Computed values

[rev-vdW-DF2//r2SCAN+rVV10] YCp3 adsorbed on α-cristobalite SiO2(101) with 4.9 single silanols per nm², molecular adsorption, coverage 0.61 nm⁻² (remark: the same calculation in r2SCAN+rVV10 missed its lab check): binding energy to the surface (negative if bound) = -1.29 eV
[HSE06-D3//r2SCAN+rVV10] benzene adsorbed on fluorinated α-Al2O3(0001), with 15.3 bridging F per nm², molecular adsorption, coverage 0.73 nm⁻² (remark: not checked against measurements): binding energy to the surface (negative if bound) = -0.45 eV
[rev-vdW-DF2] HF on clean Ru(0001), molecular adsorption, coverage 0.99 nm⁻² (remark: the same calculation in r2SCAN+rVV10 missed its lab check): binding energy to the surface (negative if bound) = -0.21 eV
[RPBE//rev-vdW-DF2] CH3CN adsorbed on Ni(111) (remark: the same calculation in rev-vdW-DF2 missed its lab check): ΔE_ads (negative for stable adsorption) = -0.54 eV, formation energy taking CH4(g), NH3(g) and H2(g) as reference states = 2.95 eV
[rev-vdW-DF2] Al(Me-amd)(CH3)2 adsorbed on Cu(111), Me-amd: N,N'-dimethylacetamidinate (remark: this method missed its lab check): ΔE_ads (negative for stable adsorption) = -0.95 eV, formation energy ΔEf with respect to solid aluminum and gaseous CH4, NH3 and H2 = 3.64 eV
[optB88-vdW//rev-vdW-DF2] Al(CH3)2Cl/Mo(110) (remark: the same calculation in rev-vdW-DF2 missed its lab check; some starts fell apart, so it may be short-lived): ΔE_ads (negative for stable adsorption) = -1.96 eV, formation energy ΔEf with respect to solid aluminum and gaseous CH4, HCl and H2 = -2.03 eV
[RPA+rSE@PBEsol//r2SCAN+rVV10] H2S + clean bixbyite In2O3(111) system, molecular adsorption, coverage 0.56 nm⁻² (remark: at best metastable, as a reacted form is lower in r2SCAN+rVV10): binding energy to the surface (negative if bound) = -0.62 eV
[rev-vdW-DF2] C2H2 on Al-terminated Al3Ta(110) (remark: this method missed its lab check): ΔE_ads (negative for stable adsorption) = -1.78 eV, formation energy ΔEf with respect to gaseous CH4 and H2 = 2.73 eV
[rev-vdW-DF2] Cr(CO)6 on clean Rh(111), molecular adsorption, coverage 1.01 nm⁻² (remark: the same calculation in r2SCAN+rVV10 missed its lab check; at best metastable, as a reacted form is lower in r2SCAN+rVV10): binding energy to the surface (negative if bound) = -0.36 eV
[rev-vdW-DF2] WCl5 adspecies on the Si termination of tetragonal WSi2(112) (remark: this method missed its lab check): ΔE_ads (negative for stable adsorption) = -2.90 eV, formation energy referenced to solid W and gas-phase HCl and H2 = -3.60 eV
[r2SCAN+rVV10] SiH3(NiPr2) adsorbed on Si(100)-(2×1), with one F on each dimer atom, coverage 0.85 per nm², intact (remark: not checked against measurements; at best metastable, as a reacted form is lower in r2SCAN+rVV10): binding energy to the surface (negative if bound) = -0.57 eV
[rev-vdW-DF2] CH3CH(CH3)CH3 adsorbed on N-terminated ε-TaN(10-11) (remark: this method missed its lab check): ΔE_ads (negative for stable adsorption) = -0.69 eV, formation energy ΔEf with respect to gaseous CH4 and H2 = 1.20 eV
[HSE06-D3//r2SCAN+rVV10] hexafluoroacetylacetone (enol) adsorbed on β-Si3N4(0001) with 6.0 NH2 and 6.0 NH per nm², molecular adsorption, coverage 0.67 nm⁻² (remark: not checked against measurements; at best metastable, as a reacted form is lower in r2SCAN+rVV10): binding energy to the surface (negative if bound) = -0.62 eV
[rev-vdW-DF2] Ir(EtCp)(chd) adsorbed on Ir(111) precovered with 5.6 NH per nm², 1.61 nm² cell, chd: 1,3-cyclohexadiene (remark: this method missed its lab check on clean surfaces; the layer has a lower arrangement that the search missed; the search may have missed a lower arrangement of the layer): ΔE_ads (negative for stable adsorption) = -1.05 eV
[HSE06-D3//r2SCAN+rVV10] dicobalt hexacarbonyl tert-butylacetylene adsorbed on amorphous InGaZnO4 with 6.9 OH per nm², molecular adsorption, coverage 0.43 nm⁻² (remark: not checked against measurements; one small patch, and a learned potential made the glass; the surface is metastable, as it has a lower form): binding energy to the surface (negative if bound) = -1.04 eV
[r2SCAN+rVV10] C2H2 adsorbed on bare TiN(100), coverage 0.86 per nm², intact (remark: this method missed its lab check): binding energy to the surface (negative if bound) = -0.97 eV